DFT results

Formula; System; Method; Remark; Result
amorphous phase of In-Ga-Zn-O with 3:1:2 cation stoichiometry; "O atom (bonded to 2 In and 1 Ga; 3.02 Å from the defect) at an O vacancy holding one H (charge +1; as H on metal; the missing O was bonded to 4 In; nearest metals In at 2.0 Å, In at 2.3 Å, In at 2.4 Å, In at 2.4 Å and In at 3.4 Å)"; LAK on r2SCAN geometries; "such values missed their lab check; a learned potential made the glass; the structure isn't a minimum in HSE06; includes a lasting rearrangement of the glass"; ¹⁷O quadrupolar coupling constant C_Q 4.04 MHz
amorphous In-Ga oxide (In:Ga = 2:1); "O atom (bonded to 3 In; 3.00 Å from the defect) at an O vacancy (charge +2; the missing O was bonded to 2 In and 1 Ga; nearest metals Ga at 1.8 Å, In at 2.5 Å, In at 2.6 Å, In at 2.9 Å and In at 3.4 Å)"; r2SCAN; "such values missed their lab check; a learned potential made the glass; includes a lasting rearrangement of the glass"; "¹⁷O quadrupolar coupling constant C_Q 4.00 MHz; η (EFG) 0.25"
amorphous InGaZnO4; O atom (bonded to 1 In and 3 Zn at 1.87 to 2.20 Å), defect-free, quenched sample 2; LAK on r2SCAN geometries; "such values missed their lab check; a learned potential made the glass"; ¹⁷O quadrupolar coupling constant C_Q -2.44 MHz
In-Zn-O in the amorphous phase (In:Zn at. ratio 2:1); "O atom (bonded to 4 In and 1 Zn; to 3 In and 1 Zn without the defect; 2.88 Å from the defect) at an O vacancy holding one H (charge +1; as H on metal; the missing O was bonded to 3 In and 1 Zn; nearest metals Zn at 2.2 Å, In at 2.2 Å, In at 2.3 Å, In at 2.3 Å and Zn at 3.4 Å)"; LAK on r2SCAN geometries; "such values missed their lab check; a learned potential made the glass"; ¹⁷O quadrupolar coupling constant C_Q -1.95 MHz